First-principles data

compound; symmetry; method; result
YMgNiAl3; Cmcm; r2SCAN; "phonon-limited resistivity at 300 K along the best direction in r2SCAN 7.50 μΩ cm; ratio of the highest to the lowest resistivity by direction in r2SCAN 3.58; phonon-limited resistivity at 77 K by Ziman's formula 1.63 μΩ cm; rise of the phonon-limited resistivity with temperature at 300 K in r2SCAN 0.382 % per K; Drude lifetime of the electrons at 300 K in r2SCAN 19.3 fs; plasma energy in r2SCAN 4.36 eV"
LaIrSi3; I4mm; r2SCAN; "phonon-limited resistivity at 300 K along the best direction in r2SCAN 25.40 μΩ cm; ratio of the highest to the lowest resistivity by direction in r2SCAN 1.1; phonon-limited resistivity at 77 K by Ziman's formula in r2SCAN 3.20 μΩ cm; rise of the phonon-limited resistivity with temperature at 300 K 0.39 % per K; Drude lifetime of the electrons at 300 K in r2SCAN 10.9 fs; plasma energy in r2SCAN 4.07 eV"
LiSr2Pd2; Immm; r2SCAN; "phonon-limited resistivity at 300 K along the best direction in r2SCAN 7.29 μΩ cm; ratio of the highest to the lowest resistivity by direction in r2SCAN 2.14; phonon-limited resistivity at 77 K by Ziman's formula 2.25 μΩ cm; rise of the phonon-limited resistivity with temperature at 300 K in r2SCAN 0.351 % per K; Drude lifetime of the electrons at 300 K in r2SCAN 22.7 fs; plasma energy in r2SCAN 4.39 eV"
Heusler Ni2ZrIn; -; r2SCAN; "phonon-limited resistivity at 300 K along the best direction in r2SCAN 44.90 μΩ cm; ratio of the highest to the lowest resistivity by direction in r2SCAN 1; phonon-limited resistivity at 77 K by Ziman's formula in r2SCAN 8.92 μΩ cm; rise of the phonon-limited resistivity with temperature at 300 K in r2SCAN 0.35 % per K; Drude lifetime of the electrons at 300 K in r2SCAN 6.2 fs; plasma energy in r2SCAN 4.20 eV"
PtHg4; Im-3m; r2SCAN; "phonon-limited resistivity at 300 K along the best direction in r2SCAN 20.66 μΩ cm; ratio of the highest to the lowest resistivity by direction in r2SCAN 1; phonon-limited resistivity at 77 K by Ziman's formula in r2SCAN 4.79 μΩ cm; rise of the phonon-limited resistivity with temperature at 300 K in r2SCAN 0.34 % per K; Drude lifetime of the electrons at 300 K in r2SCAN 21.5 fs; plasma energy in r2SCAN 3.32 eV"
Heusler Cu2TiAl; -; r2SCAN; "phonon-limited resistivity at 300 K along the best direction in r2SCAN 15.46 μΩ cm; ratio of the highest to the lowest resistivity by direction in r2SCAN 1; phonon-limited resistivity at 77 K by Ziman's formula in r2SCAN 2.42 μΩ cm; rise of the phonon-limited resistivity with temperature at 300 K 0.37 % per K; Drude lifetime of the electrons at 300 K in r2SCAN 13.4 fs; plasma energy in r2SCAN 4.85 eV"
breithauptite (NiSb); P63/mmc; r2SCAN; "phonon-limited resistivity at 300 K along the best direction in r2SCAN 7.65 μΩ cm; ratio of the highest to the lowest resistivity by direction in r2SCAN 1.3; phonon-limited resistivity at 77 K by Ziman's formula in r2SCAN 1.41 μΩ cm; rise of the phonon-limited resistivity with temperature at 300 K in r2SCAN 0.36 % per K; Drude lifetime of the electrons at 300 K in r2SCAN 14.2 fs; plasma energy in r2SCAN 6.44 eV"
BaPd5; P6/mmm; r2SCAN; "phonon-limited resistivity at 300 K along the best direction in r2SCAN 22.21 μΩ cm; ratio of the highest to the lowest resistivity by direction in r2SCAN 1.45; phonon-limited resistivity at 77 K by Ziman's formula in r2SCAN 5.79 μΩ cm; rise of the phonon-limited resistivity with temperature at 300 K in r2SCAN 0.34 % per K; Drude lifetime of the electrons at 300 K 10.0 fs; plasma energy in r2SCAN 4.19 eV"
Li2PdAg2; R-3m; r2SCAN; "phonon-limited resistivity at 300 K along the best direction in r2SCAN 2.58 μΩ cm; ratio of the highest to the lowest resistivity by direction in r2SCAN 5.95; phonon-limited resistivity at 77 K by Ziman's formula in r2SCAN 0.61 μΩ cm; rise of the phonon-limited resistivity with temperature at 300 K in r2SCAN 0.368 % per K; Drude lifetime of the electrons at 300 K in r2SCAN 27.6 fs; plasma energy in r2SCAN 7.05 eV"
Ti3Tc3BP2; P-62m; r2SCAN; "phonon-limited resistivity at 300 K along the best direction in r2SCAN 29.29 μΩ cm; ratio of the highest to the lowest resistivity by direction in r2SCAN 1.87; phonon-limited resistivity at 77 K by Ziman's formula in r2SCAN 3.45 μΩ cm; rise of the phonon-limited resistivity with temperature at 300 K 0.41 % per K; Drude lifetime of the electrons at 300 K in r2SCAN 36.0 fs; plasma energy in r2SCAN 1.79 eV"
LiTaPt2; I4/mmm; r2SCAN; "phonon-limited resistivity at 300 K along the best direction in r2SCAN 14.90 μΩ cm; ratio of the highest to the lowest resistivity by direction in r2SCAN 1.46; phonon-limited resistivity at 77 K by Ziman's formula in r2SCAN 3.56 μΩ cm; rise of the phonon-limited resistivity with temperature at 300 K in r2SCAN 0.36 % per K; Drude lifetime of the electrons at 300 K 34.9 fs; plasma energy in r2SCAN 2.73 eV"
MgRh2Ge; Fm-3m; r2SCAN; "phonon-limited resistivity at 300 K along the best direction in r2SCAN 9.64 μΩ cm; ratio of the highest to the lowest resistivity by direction in r2SCAN 1; phonon-limited resistivity at 77 K by Ziman's formula in r2SCAN 1.50 μΩ cm; rise of the phonon-limited resistivity with temperature at 300 K in r2SCAN 0.36 % per K; Drude lifetime of the electrons at 300 K 26.2 fs; plasma energy in r2SCAN 4.40 eV"